DFT results

Task: estimate the r2SCAN with spin–orbit coupling result for InS in P-6m2.
Answer: intrinsic S at 600 K -418 uV/K

Task: estimate the r2SCAN with spin–orbit coupling result for Ba2ZnSbP in P21/m, monoclinic (remark: The undoped crystal's own electrons and holes change the coefficient by 10 μV/K or more up to 10¹⁸ per cm³ at 600 K and up to 10¹⁹ at 900 K, and the second set's often at heavier doping and lower temperature too. Those values hang on the gap, and on giving electrons and holes the same relaxation time. r2SCAN usually makes a gap too narrow. HSE06 gives these bands a gap of 0.92 eV).
Answer: intrinsic Seebeck coefficient along the direction of highest electrical conductivity at 300 K 712 uV/K and intrinsic S at T = 300 K along the principal axis with the second-largest σ -73 uV/K

Q: What does HSE06 with spin–orbit coupling give for CuAl3As2Se2 in P-4m2, tetragonal?
A: The Sa (undoped, 900 K) is -516 uV/K and the c-axis Seebeck coefficient αc (undoped, T = 900 K) is -614 uV/K.

Task: estimate the r2SCAN with spin–orbit coupling result for BiCuOSe in P4/nmm (remark: The undoped crystal's own electrons and holes change the coefficient by 10 μV/K or more up to 10¹⁸ per cm³ at 300 K, up to 10²⁰ at 600 K and up to 10²⁰ at 900 K, and the second set's often at heavier doping and lower temperature too. Those values, of which some even have their sign reversed, hang on the gap, and on giving electrons and holes the same relaxation time. r2SCAN usually makes a gap too narrow. HSE06 gives these bands a gap of 0.72 eV).
Answer: c-axis Seebeck coefficient αc (undoped, T = 900 K) -77 uV/K